hydroxylated wurtzite ZnO(0001), with 5.6 bridging OH per nm², surface Zn atom (bonded to 3 O, and to Zn of the adsorbate; 1.4 Å below the adsorbate-free surface's top heavy atom) beside intact adsorbed ZnEt2, coverage 0.92 per nm² / HSE06 ΔSCF on r2SCAN+rVV10 geometries (remark: its lab check passed, but had no case like this; the slab has an unscreened polarization field; the slab's own field lowers the top's lines by roughly 0.2 eV against the substrate's; its calibration, in a metal, may not carry over; at best metastable, as a reacted form is lower; a bond of the surface opens) / Zn 2p3/2 core-level binding energy (CLBE, from the surface's pre-adsorption vacuum level, aligned to one measured peak) 1024.68 eV
perovskite BaTiO3 with 1 Bi for Ba and 1 K for Ba in 8 formula units, lowest arrangement found, stress-free, space group Cm, pseudocubic axes a ≤ b ≤ c, single domain at 0 K and fixed strain / PBEsol (remark: the same calculation in r2SCAN+rVV10 missed its lab check; a very soft mode makes the permittivity uncertain along one axis; functionals give different space groups; the cell is polar, so this may be a frozen ferroelectric's response) / smallest principal component of the static permittivity tensor 21.6 / intermediate principal value of the static permittivity tensor 540 / largest eigenvalue of the static dielectric tensor 570
additional niobium atom in the amorphous W2C matrix, initially placed in the largest voids and relaxed, averaged over sites / PBEsol on r2SCAN geometries (remark: not checked against measurements; a learned potential made the glass; an estimate, as the glass settled further at some sites) / incorporation energy with respect to bulk Nb 0.15 eV
a-InGaZnO4 at a low density of 5.24 g/cm³, O atom (bonded to 2 In and 1 Zn; 3.96 Å from the defect) at interstitial H (charge +1; as a hydroxyl; nearest metals Zn at 2.4 Å, Zn at 2.4 Å, Zn at 2.7 Å, In at 2.8 Å and Ga at 2.9 Å) / r2SCAN (remark: such values missed their lab check; a learned potential made the glass; includes a lasting rearrangement of the glass) / electric quadrupole coupling constant C_Q of the O-17 nucleus 3.61 MHz / EFG asymmetry parameter η 0.52
W on Hf's site near the interface of amorphous HfO2 on monolayer WS2, 2.2 Å into the amorphous HfO2 from interface 1, at a site bonded to 7 O / HISS (remark: one site in one model; a metastable level in HSE06; the defect moves or rebonds away from this site; the same calculation in HSE06 missed its lab check) / (0/-1) charge transition level above the VBM of monolayer WS2 1.90 eV
clean m-HfO2(-111), reaction TiCl4 → TiCl3* + Cl* (dissociative adsorption), simulation box cross-sectional area: 1.31 nm2 / r2SCAN+rVV10 / final-state Ti–O bond length (new bond) 2.07 Å / final-state Cl–Hf bond length (new bond) 2.89 Å
bare Rh(111), Si atom (in SiH; bonded to H, and to 3 Rh of the surface) of the adsorbed product of the step SiH2Cl* → SiH2* + Cl* (earlier: SiH2Cl2 dissociates at its bond to Cl), coverage 1.01 per nm² / PBEsol ΔSCF on r2SCAN+rVV10 geometries (remark: its lab check passed, but had no case like this; the product may have lower forms) / binding energy of the Si 2p3/2 photoemission line (zero at the Fermi level, calibrated using one measured line) 99.22 eV
4H-SiC (P63mc), C on Si's site next to Ga on Si's site, 4H polytype, charge -1, on the Si site with 4 C at 1.89 to 1.90 Å and the Si site with 4 C at 1.88 to 1.89 Å / r2SCAN (remark: such values missed their lab check) / initial-state C 1s core-level shift ΔEB with respect to the perfect crystal for the atom at 1.0 Å from the defect centre -0.06 eV / initial-state C 1s core-level shift ΔEB with respect to the perfect crystal for the atom at 1.5 Å from the defect centre 3.11 eV / initial-state C 1s core-level shift ΔEB with respect to the perfect crystal for the atom at 2.2 Å from the defect centre -1.01 eV / initial-state C 1s core-level binding-energy shift relative to the perfect crystal, averaged over 2 atoms 2.3 Å from the defect center 0.42 eV / initial-state Si 2p core-level binding-energy shift relative to the perfect crystal, averaged over 4 atoms 2.6 Å from the defect center -0.48 eV / carbon 1s initial-state chemical shift in binding energy, referenced to the perfect lattice and averaged over the 2 atoms in the lower-valued of 2 distinct sets lying 3.1 Å from the centre of the defect -0.88 eV
gaseous 1,4-C6H4(NH2)2, name: 1,4-diaminobenzene / binary-encounter-Bethe (BEB) theory on G0W0 levels//ωB97X-D3(BJ) (remark: not checked against measurements) / electron-impact TICS at 50 eV 18.8 Å² / electron-impact TICS at 70 eV 19.8 Å² / electron-impact TICS at 100 eV 19.2 Å² / electron-impact TICS at 200 eV 15.2 Å² / electron-impact TICS at 500 eV 8.89 Å² / electron-impact TICS at 1000 eV 5.38 Å²
amorphous SiO2 surface with OH at an areal density of 4.1 nm⁻², Cl atom (in Cl4W; bonded to W; one of 4 alike) of the adsorbed product of the step O-H* + O-WCl5* → (O)2WCl4* + HCl (earlier: WCl6 binds at O-H and loses Cl as HCl), areal coverage of 0.69 per square nanometer / r2SCAN on r2SCAN+rVV10 geometries (remark: one small patch, and a learned potential made the glass; the surface is metastable, as it has a lower form; the product may have lower forms) / net Bader charge of the chlorine atom in the ground state -0.45 e / max–min spread in initial-state Cl 2p3/2 chemical shifts among like atoms 0.37 eV
a single Ag adatom on monolayer 1T-HfS2 / rev-vdW-DF2 (remark: the same calculation in r2SCAN+rVV10 missed its lab check on metal adatoms) / adsorption energy relative to the free atom (negative = bound) -1.311 eV
amorphous mixed oxide of indium, gallium and zinc in the atomic proportions 5:1:6, Zn atom (bonded to 4 O; to 5 O without the defect; 3.87 Å from the defect) at an O vacancy holding one H (charge +1; as H on metal; the missing O was bonded to 2 In and 2 Zn; nearest metals Zn at 2.0 Å, In at 2.1 Å, In at 2.1 Å, Ga at 3.7 Å and Ga at 3.7 Å) / r2SCAN (remark: such values missed their lab check; a learned potential made the glass; includes a lasting rearrangement of the glass) / C_Q(⁶⁷Zn) 25.6 MHz / EFG asymmetry parameter η 0.76